First-principles data

crystal	symmetry	theory	gravimetric heat capacity at constant volume (298 K) [kJ/(kg K)]
Ag2Cr2GeS6	C2/m	r²SCAN	0.418
Er2CuB4O10	P21/c	r²SCAN	0.415
La2MnO2Se2	Cmc21	r²SCAN	0.302
C20H20CoN2O8	P-1	r2SCAN+rVV10	1.01
CsH3P2O6	P-1	r²SCAN	0.560
CrTiVSe4	Cm	r²SCAN	0.350
VSb2O5	Pnma	r2SCAN+U	0.408
Ba7Ir(BO3)6	R-3	r²SCAN	0.368